First-principles data

HSE06 predicts that Zn on Ge's site in rutile GeO2 [P42/mnm] (charge -1, spin 1/2, about D2h symmetry, nucleus: O with 2 Ge at 1.84 to 1.87 Å and 1 Zn at 1.95 Å, 1.95 Å from the atom with the most spin, mean of 4 alike) has a PAW-sphere p spin population of the atom of 0.153 electrons. r2SCAN+rVV10 gives rs-ZnO with 8.33 cation% Na and 8.33 cation% Y (fully relaxed, single Zn40Na4Y4O48 SQS) an effective coordination of Zn atoms of 5.8, an average bond distance of Zn to its bonded neighbors of 2.134 angstrom, an effective coordination of Y atoms of 5.9, an average bond distance of Y to its bonded neighbors of 2.230 angstrom, an effective coordination of Na atoms of 5.8 and an average bond distance of Na to its bonded neighbors of 2.281 angstrom. HSE06 ΔSCF on r2SCAN+rVV10 geometries predicts that a surface Hf atom (bonded to 5 O and N, and to O of the adsorbate; 1.1 Å below the adsorbate-free surface's top heavy atom) beside intact adsorbed O3 on aminated m-HfO2(001) with 3.8 bridging NH2/nm² and 3.8 bridging OH/nm² (surface coverage 0.95 nm⁻²) (remark: its lab check passed, but had no case like this; the surface is metastable, as it has a lower form; at best metastable, as a reacted form is lower; a bond of the surface opens; less sure for a transition metal in a compound) has a Hf 4f7/2 CLS relative to the substrate component of -0.22 eV. B3LYP-D4/C-PCM gives the first intermediate in the aqueous cleavage of the Al-N bond of Al(OH)2(H2O)-NHAl(OH)2(H2O) (a cluster model of AlN) by HF2⁻ (3 further explicit waters, etchant at 1 mol/L, a path on which the metal first binds the new group; at this point: with the bond whole and a new group other than water on the metal) an angle subtended at the central atom by the added group and the leaving group of 91 degrees. RPBE gives an As–As bonded As dangling bond with two further Ga back-bonds, close to the Al2O3-on-As-terminated GaAs(001) interface (1.2 Å into the GaAs from interface 1, the upper As-terminated (001) face of GaAs against Al2O3, total charge 0, reaction: As• + HF → As-F + H) (remark: one path at one site in one model; the released atom ends up bonded, not free; an end point may not be fully relaxed; more than one step, with one saddle converged; the path dips below its start; not checked against measurements) an ETS − EIS of 2.11 eV. HSE06 gives Tb-doped tetragonal (P42/nmc) ZrO2 with Tb on 12.5% of cation sites and compensating vacancies on 3.12% of O sites (fully relaxed, single Zr28Tb4O62 SQS) (remark: not checked against measurements; the tetragonal cell is distorted, and is tetragonal only on average) a mean optical dielectric constant of 4.61. HSE06 predicts that a lanthanum dopant on an aluminum site complexed with interstitial oxygen in α-aluminum oxide (charge -1, spin 1/2, about C1 symmetry, nucleus: O with 3 Al at 1.79 to 1.86 Å and 1 La at 2.55 Å, 2.13 Å from the atom with the most spin) (remark: this charge is never the stable one) has an isotropic hyperfine interaction with the oxygen-17 nucleus of -24.3 MHz, an anisotropic ¹⁷O hyperfine coupling constant b (A∥ = a + 2b) of -9.39 MHz, an electric quadrupole interaction constant eQV_zz/h of O-17 of 2.96 MHz, a quadrupolar asymmetry parameter ηQ of 0.65, an integrated spin magnetization in the atom's Voronoi volume of 0.050 electrons and a s contribution to the site's PAW-sphere spin magnetisation of 0.003 electrons. rev-vdW-DF2 predicts that IrF6 adsorbed on C2H5-precovered Ir(111) with 4.8 C2H5 per nm² (simulation cell of 1.03 nm² in the surface plane) (remark: this method missed its lab check on clean surfaces) has an Ead (negative = bound) of -2.38 eV and a shift in adsorption energy vs. the clean surface (positive if weaker) of -0.04 eV. harmonic transition-state theory on optB88-vdW//rev-vdW-DF2 gives the reaction Sc(Me-amd)Cp2* → ScCp2* + Me-amd* on Al/Sc-terminated Al3Sc(111) precovered with 2.0 Me-amd per nm² (2.03 nm² cell, Me-amd: N,N'-dimethylacetamidinate) (remark: the same calculation in rev-vdW-DF2 missed its lab check on clean surfaces' barriers; may be too fast, as any rise to the separated fragments isn't counted) a log10 kf(200 °C) in s⁻¹ of -16.9, a log10 kf(300 °C) in s⁻¹ of -12.3, a log10 kf(400 °C) in s⁻¹ of -9.1 and a log10(reaction probability per collision from the gas) at 300 °C, site blocking by the layer ignored of -21.8. ωB97X-D3(BJ) predicts that the gas-phase abstraction MoH2Cp2 + F → MoHCp2 + HF has an entropy of reaction at 298 K and 1 bar of 25.6 J/(mol K) and a change in zero-point energy on reaction of -1.1 kJ mol⁻¹. RPBE//rev-vdW-DF2 predicts that the surface reaction CH3CH2CCHCHCHCH_ads → CH3CH2CCHCCHCH_ads + H_ads on CoSi2(110), Co/Si termination has a transition-state energy relative to the adsorbed reactant of 0.32 eV. HSE06 predicts that a nitrogen dopant on an oxygen site complexed with a zirconium dopant on a silicon site in α-quartz silicon dioxide [P3221] (charge +2, spin 1/2, about C1 symmetry, nucleus: Zr with 6 O at 1.87 to 2.89 Å and 1 N at 2.17 Å, part of the defect, 2.17 Å from the atom with the most spin) has a ⁹¹Zr nuclear quadrupole coupling constant (NQCC) of 25.4 MHz, a quadrupolar asymmetry parameter ηQ of 0.79, an integrated spin magnetization in the atom's Voronoi volume of 0.005 electrons and a s contribution to the site's PAW-sphere spin magnetisation of -0.002 electrons. HSE06 (relaxed in HSE06) gives a substitutional nitrogen impurity (N_O) in an amorphous oxide of Ga and Zn in the atomic ratio 1:5 (at an O site with original Zn–O bond lengths of 1.85, 1.94, 2.02 and 2.44 Å) (remark: a learned potential made the glass; not checked against measurements, and a related check on crystals missed; one site in one model; includes a lasting rearrangement of the glass) an effective electron correlation energy (U) of -0.23 eV. LAK on r2SCAN geometries predicts that an O atom (bonded to 1 In and 2 Ga; 3.82 Å from the defect) at interstitial H (charge +1; as a hydroxyl; nearest metals Ga at 2.3 Å, Ga at 2.5 Å, Ga at 2.6 Å, Ga at 3.0 Å and Ga at 3.2 Å) in amorphous indium-gallium oxide (1:5 In:Ga) (remark: such values missed their lab check; a learned potential made the glass) has a ¹⁷O quadrupolar coupling constant C_Q of 4.61 MHz. RPBE on rescaled r2SCAN geometries predicts that interstitial bromine in titanium trialuminide [I4/mmm] (Br pushes one Al aside and takes its lattice position, HBr/H2 atmosphere at 1 bar of each gas, barring compound formation) (remark: not checked against measurements) has a base-10 logarithm of the solid solubility of bromine at 100 °C in atoms per matrix atom of -74.9, a base-10 logarithm of the solid solubility of bromine at 400 °C in atoms per matrix atom of -43.6 and a base-10 logarithm of the solid solubility of bromine at 800 °C in atoms per matrix atom of -28.9. harmonic transition-state theory on optB88-vdW//rev-vdW-DF2 gives the reaction Ru(C2H5)Cp(CO)2* → RuCp(CO)2* + C2H5* on Ru(10-11) (remark: the same calculation in rev-vdW-DF2 missed its lab check on barriers) a log10 kf(200 °C) in s⁻¹ of 4.9, a log10 kf(300 °C) in s⁻¹ of 6.6, a log10 kf(400 °C) in s⁻¹ of 7.7 and a 300 °C reverse rate constant per site at unit coverages, log10(k/s⁻¹) of -4.9.